First-principles data

When Mn12O5F19 (P1) is calculated with r²SCAN+U, the computed energy gap Eg in the insulating spin channel is 5.24 eV.

When Ag3RuCl7 (Cm) is calculated with r²SCAN+rVV10, the computed energy gap Eg in the insulating spin channel is 1.72 eV.

When quadruple perovskite LaCu3Mn4O12 is calculated with r²SCAN+U, the computed energy gap Eg in the insulating spin channel is 1.91 eV.

We ran DFT (r2SCAN) on KNaPa2S5 (I4/mcm) and found that its computed energy gap Eg in the insulating spin channel is 1.67 eV.